DFT results

When Bi₄AsTe₂Se₂Br (Cm) is calculated with PBE+D3 (remark: doubtful: it includes the strain energy of another functional's geometry), the enthalpy of mixing ΔH_mix from the C2/m end members Bi₄AsTe₄Br and Bi₄AsSe₄Br is 0.286 meV atom⁻¹.

We ran PBE+D3 on Bi₄AsTeSe₃Br (Cm) (remark: doubtful: it includes the strain energy of another functional's geometry) and found that its enthalpy of mixing ΔH_mix from the C2/m end members Bi₄AsTe₄Br and Bi₄AsSe₄Br is 2.811 meV atom⁻¹.